Simulation summary

1. free-standing (001) slab of monoclinic (P21/c) HfO2 with 6 cation layers, bare 2×1 supercell of 53 Å² with 1 Ba substituting for Hf and 1 O vacancy, dopants in cation layer 2 from the surface: r2SCAN+rVV10 (remark: not checked against measurements) avg. effective CN of Ba 6.9, average Ba–ligand distance in the first coordination shell 2.626 Å, avg. Ba partial charge (Bader) 1.56 e, distance from the O vacancy to the nearest Ba atom 1.10 Å, bond-vector change averaged over bonds far from the dopants 0.09 Å